[OFR2] TiZrCN (R3m, #160): density of states within about 0.2 eV of the Fermi level = 0.303 states/eV per atom, mean Fermi velocity = 6.594 10⁵ m/s
[HSE03] HfZrC (Pmn21, #31), in the HfTiC lattice: density of states within about 0.2 eV of the Fermi level = 0.494 states/eV per atom
[r2SCAN+SOC] MnPd2In (Fm-3m), +1.5% biaxial strain in the (001) plane, other dimensions held: density of states within about 0.2 eV of the Fermi level = 0.424 states/eV per atom, largest spin moment on one atom = 4.221 μB, largest orbital moment on one atom, in size = 0.008 μB; vs measured: unstrained MnPd2In (cubic, Fm-3m): ordered moment 4.3 μB (for Mn, 4.2 K)
[r²SCAN] PdPtH6 (R-3), +1.6% biaxial strain in the (10-10) plane: density of states within about 0.2 eV of the Fermi level = 0.124 states/eV per atom, energy relative to the unstrained cell = 1.016 meV/atom, mean in-plane stress, positive in tension = 1.242 GPa
[rMGGAC] IrAl2 (Fm-3m, #225): density of states within about 0.2 eV of the Fermi level = 0.417 states/eV per atom, mean Fermi velocity = 8.708 10⁵ m/s
[r2SCAN+SOC] MoCr2Al (Fm-3m, #225) (remark: doubtful): density of states within about 0.2 eV of the Fermi level = 0.168 states/eV per atom, largest spin moment on one atom = 2.058 μB, largest orbital moment on one atom, in size = 0.013 μB
[HSE] Mo2SnN (R3m): density of states within about 0.2 eV of the Fermi level = 0.563 states/eV per atom, mean Fermi velocity = 3.854 10⁵ m/s
[BLYP] Ca2MgSi3 (R-3m, #166): density of states within about 0.2 eV of the Fermi level = 0.314 states/eV per atom
[HSE12s] IrAgCu3 (Cm, #8), (001) in-plane biaxial strain of +1.2%: density of states within about 0.2 eV of the Fermi level = 0.416 states/eV per atom, energy relative to the unstrained cell = 3.991 meV/atom, mean in-plane stress, positive in tension = 3.617 GPa
[WC] MnCoAl (P4/nmm, #129): density of states within about 0.2 eV of the Fermi level = 0.830 states/eV per atom, spin polarisation near the Fermi level = -31.84 %, largest spin moment on one atom = 1.361 μB
[LDA] CoNiAgIr (Pmm2, #25), -1% uniaxial strain parallel to [010]: density of states within about 0.2 eV of the Fermi level = 1.480 states/eV per atom, mean Fermi velocity = 1.914 10⁵ m/s, spin polarisation near the Fermi level = -36.80 %, largest spin moment on one atom = 1.547 μB
[rev-vdW-DF2] Sc4PdNi2Cu (R-3m, #166), applied [0001]–[1-100] shear of +3%: density of states within about 0.2 eV of the Fermi level = 0.690 states/eV per atom